Relaxed structures from a DFT study of Y on B's site in free-standing monolayer h-BN

They can include metastable forms and reference structures, such as a clean host or a free molecule. Learned potentials proposed many of the starting structures, and made any amorphous part.

A slab (B80N81Y), relaxed in rev-vdW-DF2:
162
Lattice="22.5838 0 0 -11.2919 19.5581 0 0 0 16" pbc="T T F"
B 0 8.692 6.848
B 2.509 8.692 6.838
B 5.019 8.692 6.84
N -5.019 10.141 6.849
N -2.51 10.141 6.824
N 0 10.141 6.807
N 2.51 10.141 6.8
N 5.019 10.141 6.812
N 7.529 10.142 6.848
B -3.764 10.866 6.826
B -1.255 10.866 6.802
B 1.255 10.866 6.79
B 3.764 10.866 6.796
B 6.274 10.866 6.827
N -3.764 12.314 6.811
N -1.255 12.315 6.784
N 1.255 12.315 6.774
N 3.764 12.315 6.785
N 6.274 12.314 6.831
B -5.019 13.039 6.836
B -2.51 13.039 6.794
B 0 13.039 6.775
B 2.51 13.039 6.777
B 5.019 13.039 6.811
N -5.019 14.487 6.848
N -2.509 14.488 6.794
N 0 14.488 6.774
N 2.51 14.488 6.782
N 5.019 14.488 6.83
B -3.764 15.213 6.826
B -1.255 15.213 6.787
B 1.255 15.213 6.782
B 3.765 15.213 6.814
N -3.764 16.661 6.847
N -1.255 16.662 6.801
N 1.255 16.662 6.799
N 3.764 16.662 6.843
B -2.509 17.386 6.832
B 0 17.386 6.808
B 2.51 17.386 6.831
N 0 18.835 6.833
B 7.529 0.001 6.918
B 10.037 0.001 6.854
B 12.546 0.001 6.858
B 15.054 0.001 6.928
N 7.525 1.45 6.945
N 10.036 1.45 6.878
N 12.547 1.45 6.885
B 8.78 2.173 6.91
B 11.292 2.174 6.885
B 13.803 2.174 6.925
N 8.781 3.622 6.916
N 11.292 3.622 6.898
N 13.802 3.622 6.936
B 7.526 4.346 6.938
B 10.036 4.346 6.9
B 12.547 4.346 6.911
N 5.018 5.793 6.944
N 7.527 5.795 6.908
N 10.037 5.795 6.895
N 12.547 5.795 6.908
N 15.056 5.795 6.941
B 1.255 6.521 6.947
B 3.765 6.521 6.923
B 6.272 6.518 6.901
B 8.782 6.519 6.889
B 11.292 6.52 6.895
B 13.802 6.519 6.914
B 16.312 6.518 6.938
N -3.765 7.969 6.892
N -1.255 7.969 6.88
N 1.255 7.969 6.867
N 3.765 7.969 6.858
N 6.273 7.967 6.86
N 8.782 7.968 6.873
N 11.292 7.969 6.89
N 13.801 7.968 6.899
N 16.31 7.967 6.899
B -5.019 8.693 6.878
B -2.51 8.693 6.862
B 7.528 8.693 6.857
B 10.037 8.693 6.882
B 12.546 8.693 6.895
B 15.056 8.693 6.89
N 10.038 10.142 6.892
N 12.546 10.142 6.905
N 15.055 10.142 6.88
B -6.274 10.865 6.86
B 8.784 10.868 6.881
B 11.292 10.868 6.921
B 13.8 10.868 6.902
N -6.273 12.313 6.86
N 8.785 12.317 6.914
N 13.799 12.316 6.933
B -7.528 13.037 6.911
B 7.528 13.038 6.889
N 7.526 14.484 6.938
B -6.273 15.211 6.919
B 6.273 15.212 6.906
B -5.018 17.386 6.922
B 5.018 17.386 6.921
N -2.508 18.835 6.859
N 2.508 18.835 6.864
N 15.058 1.45 6.962
B 6.269 2.173 7.024
B 16.315 2.173 7.046
N 6.272 3.622 7.001
N 16.311 3.622 7.031
B 5.016 4.343 7.026
B 15.057 4.346 6.967
N -2.513 5.8 7.001
N 0 5.8 7.009
N 2.512 5.8 6.978
N 17.566 5.793 6.981
B -3.766 6.521 6.955
B -1.256 6.521 6.959
N 11.292 12.316 6.977
B 10.039 13.043 6.996
B 12.545 13.043 7.004
N -7.526 14.483 6.952
N -6.27 16.659 6.973
N 6.27 16.659 6.968
N -5.013 18.835 6.961
N 5.013 18.835 6.968
B 5.029 -0.001 7.098
B 17.554 0 7.109
N 5.017 1.45 7.138
N 3.764 3.62 7.145
B 17.567 4.343 7.057
B -2.514 4.356 7.133
B 2.514 4.356 7.114
N 10.039 14.489 7.112
N 12.545 14.488 7.117
B -8.777 15.203 7.084
B 8.777 15.204 7.077
B -7.519 17.38 7.137
B 7.519 17.38 7.137
N 17.566 1.45 7.157
N 1.266 3.648 7.248
N 18.819 3.62 7.17
B 0 4.357 7.172
B 11.292 15.219 7.244
N -8.766 16.638 7.214
N 8.766 16.638 7.213
N -7.5 18.83 7.223
N 7.5 18.83 7.23
B 3.758 2.169 7.27
B 18.826 2.169 7.289
N -1.266 3.648 7.257
N 2.516 1.451 7.539
N 11.292 16.653 7.519
N 20.069 1.45 7.551
B -1.256 2.229 7.589
B 1.257 2.229 7.582
B -9.988 17.354 7.556
B 9.988 17.353 7.558
B -8.732 19.53 7.567
B 8.732 19.529 7.575
N -9.857 18.727 7.935
N 9.858 18.725 7.941
N 0.002 1.654 7.956
Y 11.294 19.546 9.226

A slab (B80N81Y, charge -1, net moment 1 μB), relaxed in rev-vdW-DF2:
162
Lattice="22.5838 0 0 -11.2919 19.5581 0 0 0 16" pbc="T T F"
N -2.509 10.141 6.721
N 0 10.141 6.71
N 2.51 10.141 6.72
B -3.764 10.866 6.733
B -1.255 10.865 6.706
B 1.255 10.865 6.705
B 3.764 10.865 6.73
N -3.764 12.315 6.726
N -1.255 12.314 6.695
N 1.255 12.314 6.693
N 3.764 12.314 6.72
B -2.51 13.039 6.71
B 0 13.039 6.692
B 2.51 13.039 6.705
N -2.51 14.488 6.718
N 0 14.488 6.694
N 2.51 14.488 6.709
B -1.256 15.212 6.71
B 1.256 15.212 6.705
N -1.255 16.661 6.726
N 1.255 16.661 6.72
B 0 17.385 6.732
B 10.036 0 6.789
B 12.548 0 6.784
N 10.036 1.449 6.815
N 12.548 1.449 6.809
B 11.292 2.172 6.815
B 13.807 2.171 6.849
N 11.292 3.622 6.825
B 10.035 4.345 6.838
B 12.548 4.345 6.833
N 10.037 5.795 6.832
N 12.547 5.795 6.827
B 8.78 6.519 6.84
B 11.292 6.519 6.827
B 13.803 6.519 6.833
B 16.315 6.516 6.849
N -3.764 7.968 6.79
N -1.255 7.968 6.777
N 1.255 7.968 6.778
N 3.764 7.968 6.794
N 6.273 7.967 6.815
N 8.782 7.968 6.83
N 11.292 7.969 6.832
N 13.802 7.968 6.825
N 16.311 7.967 6.81
B -5.018 8.692 6.784
B -2.508 8.69 6.759
B 0 8.69 6.752
B 2.509 8.69 6.761
B 5.018 8.691 6.787
B 7.527 8.693 6.818
B 10.037 8.695 6.84
B 12.547 8.695 6.838
B 15.057 8.693 6.815
N -5.019 10.141 6.759
N 5.019 10.141 6.758
N 7.529 10.142 6.815
N 15.055 10.143 6.815
B -6.274 10.867 6.789
B 6.274 10.867 6.787
N -6.273 12.314 6.8
N 6.274 12.314 6.793
B -5.02 13.041 6.769
B 5.02 13.041 6.761
N -5.019 14.488 6.789
N 5.019 14.488 6.778
B -3.766 15.213 6.762
B 3.767 15.213 6.751
N -3.764 16.661 6.789
N 3.764 16.661 6.776
B -2.512 17.386 6.768
B 2.512 17.386 6.759
N -2.509 18.834 6.799
N 0 18.834 6.758
N 2.509 18.834 6.789
B 7.525 -0.001 6.873
B 15.059 -0.001 6.86
N 7.524 1.449 6.903
N 15.06 1.449 6.889
B 8.777 2.171 6.859
N 8.781 3.621 6.864
N 13.803 3.621 6.854
B 7.523 4.343 6.897
B 15.061 4.343 6.885
N -2.511 5.798 6.908
N 0 5.798 6.924
N 2.511 5.798 6.914
N 5.017 5.792 6.899
N 7.527 5.794 6.864
N 15.057 5.794 6.854
N 17.567 5.792 6.89
B -3.762 6.517 6.86
B -1.254 6.516 6.866
B 1.254 6.516 6.869
B 3.762 6.517 6.867
B 6.269 6.516 6.858
N 10.038 10.143 6.864
N 12.546 10.143 6.864
B 8.784 10.871 6.858
B 11.292 10.872 6.897
B 13.8 10.871 6.859
N 8.784 12.318 6.899
N 13.799 12.318 6.903
B -7.529 13.042 6.873
B 7.529 13.042 6.866
N -7.526 14.484 6.922
N 7.526 14.484 6.913
B -6.275 15.214 6.88
B 6.276 15.214 6.868
N -6.27 16.659 6.937
N 6.27 16.659 6.924
B -5.022 17.386 6.88
B 5.022 17.386 6.866
N -5.015 18.834 6.922
N 5.015 18.834 6.908
B 6.263 2.17 6.992
B 16.321 2.17 6.978
N 6.271 3.621 6.966
N 16.312 3.621 6.952
B 5.01 4.339 6.99
B 17.573 4.339 6.978
N 11.292 12.317 6.966
B 10.039 13.05 6.989
B 12.544 13.05 6.992
N 5.016 1.449 7.11
N 17.568 1.449 7.096
N 3.763 3.62 7.106
N 18.821 3.62 7.096
B -2.508 4.35 7.058
B 0 4.351 7.105
B 2.508 4.35 7.065
N 10.039 14.49 7.106
N 12.545 14.49 7.109
B -8.779 15.211 7.071
B 8.779 15.211 7.064
B -7.524 17.383 7.115
B 7.524 17.383 7.104
B -6.271 19.556 7.071
B 6.271 19.556 7.058
B 3.748 2.164 7.244
B 18.835 2.164 7.233
N -1.264 3.646 7.187
N 1.264 3.646 7.19
B 11.292 15.23 7.243
N -8.767 16.641 7.198
N 8.767 16.641 7.19
N -7.503 18.83 7.198
N 7.503 18.83 7.186
N 2.514 1.452 7.51
N 20.069 1.452 7.502
B -1.245 2.222 7.549
N 11.291 16.655 7.51
B 8.745 19.526 7.548
B 1.244 2.222 7.552
B -9.991 17.37 7.556
B 9.99 17.37 7.552
B -8.746 19.526 7.556
N -0.001 1.65 7.925
N -9.865 18.734 7.928
N 9.862 18.734 7.925
Y -0.002 0.001 9.308

A slab (B80N81Y, charge -2), relaxed in rev-vdW-DF2:
162
Lattice="22.5838 0 0 -11.2919 19.5581 0 0 0 16" pbc="T T F"
N -2.51 10.14 6.714
N 0 10.14 6.699
N 2.51 10.14 6.713
B -3.764 10.865 6.725
B -1.255 10.864 6.69
B 1.255 10.864 6.69
B 3.765 10.865 6.724
N -3.765 12.315 6.714
N -1.255 12.314 6.669
N 1.255 12.314 6.668
N 3.765 12.315 6.713
B -2.511 13.039 6.691
B 0 13.039 6.665
B 2.511 13.039 6.689
N -2.51 14.488 6.7
N 0 14.488 6.669
N 2.51 14.488 6.698
B -1.256 15.213 6.691
B 1.256 15.213 6.69
N -1.255 16.661 6.715
N 1.255 16.661 6.714
B 0 17.386 6.725
B 10.036 0 6.789
B 12.548 0 6.789
N 10.036 1.449 6.816
N 12.548 1.449 6.816
B 11.292 2.172 6.818
N 11.292 3.622 6.829
B 10.035 4.345 6.841
B 12.548 4.345 6.841
N 10.037 5.795 6.835
N 12.547 5.795 6.835
B 8.78 6.519 6.84
B 11.292 6.519 6.832
B 13.803 6.519 6.841
N -3.764 7.967 6.801
N -1.255 7.967 6.791
N 1.255 7.967 6.791
N 3.764 7.967 6.8
N 6.273 7.967 6.814
N 8.782 7.968 6.827
N 11.292 7.969 6.835
N 13.802 7.968 6.828
N 16.311 7.967 6.816
B -5.018 8.691 6.789
B -2.509 8.69 6.766
B 0 8.689 6.757
B 2.509 8.69 6.765
B 5.018 8.691 6.787
B 7.527 8.693 6.816
B 10.037 8.695 6.839
B 12.547 8.695 6.84
B 15.057 8.693 6.817
N -5.019 10.141 6.757
N 5.019 10.141 6.755
N 7.529 10.143 6.814
N 15.055 10.143 6.815
B -6.274 10.867 6.789
B 6.274 10.867 6.787
N -6.274 12.315 6.801
N 6.274 12.315 6.799
B -5.021 13.041 6.766
B 5.021 13.041 6.764
N -5.02 14.488 6.792
N 5.02 14.488 6.79
B -3.767 15.213 6.758
B 3.767 15.214 6.756
N -3.765 16.661 6.792
N 3.765 16.661 6.79
B -2.512 17.386 6.766
B 2.512 17.386 6.765
N -2.51 18.834 6.802
N 0 18.834 6.757
N 2.51 18.834 6.801
B 7.525 -0.001 6.883
B 15.059 -0.001 6.882
N 7.524 1.449 6.913
N 15.06 1.449 6.912
B 8.777 2.171 6.863
B 13.807 2.171 6.863
N 8.781 3.621 6.867
N 13.803 3.621 6.867
B 7.523 4.343 6.902
B 15.061 4.343 6.902
N -2.511 5.798 6.942
N 2.511 5.798 6.941
N 5.016 5.791 6.912
N 7.526 5.794 6.866
N 15.057 5.794 6.867
N 17.567 5.792 6.913
B -3.762 6.517 6.883
B -1.254 6.517 6.895
B 1.254 6.516 6.895
B 3.762 6.517 6.882
B 6.269 6.516 6.862
B 16.315 6.516 6.863
N 10.038 10.143 6.865
N 12.546 10.143 6.866
B 8.784 10.871 6.861
B 11.292 10.872 6.901
B 13.8 10.871 6.862
N 8.785 12.318 6.91
N 13.799 12.318 6.912
B -7.529 13.042 6.883
B 7.529 13.042 6.881
N -7.526 14.484 6.941
N 7.526 14.484 6.939
B -6.275 15.214 6.895
B 6.275 15.214 6.893
B -5.021 17.386 6.896
B 5.021 17.386 6.894
N -5.015 18.834 6.942
N 5.015 18.834 6.94
B 6.263 2.17 7.009
B 16.32 2.17 7.008
N 6.271 3.621 6.979
N 16.312 3.621 6.979
B 5.011 4.339 7.008
B 17.573 4.339 7.009
N 0 5.798 6.961
N 11.292 12.317 6.978
B 10.039 13.049 7.007
B 12.545 13.049 7.007
N -6.27 16.659 6.961
N 6.27 16.659 6.959
N 5.016 1.449 7.137
N 17.567 1.449 7.136
N 3.763 3.62 7.137
N 18.821 3.62 7.137
B -2.509 4.351 7.1
B 2.509 4.351 7.1
N 10.039 14.489 7.135
N 12.545 14.489 7.136
B -8.778 15.21 7.1
B 8.778 15.21 7.098
B 7.523 17.382 7.149
B -6.269 19.555 7.101
B 6.269 19.556 7.099
N -1.264 3.647 7.237
N 1.264 3.647 7.237
B 0 4.352 7.15
N -8.766 16.64 7.237
N 8.766 16.64 7.235
B -7.523 17.382 7.15
N -7.502 18.83 7.237
N 7.502 18.83 7.236
B 3.75 2.165 7.277
B 18.834 2.165 7.277
B 11.292 15.228 7.276
N 2.515 1.452 7.552
N 20.069 1.452 7.551
B -1.247 2.224 7.597
B 1.247 2.224 7.597
N 11.292 16.654 7.551
B -9.99 17.367 7.596
B 9.989 17.366 7.595
B -8.743 19.526 7.597
B 8.743 19.526 7.596
N 0 1.651 7.972
N -9.863 18.733 7.972
N 9.862 18.732 7.971
Y -0.001 0 9.335
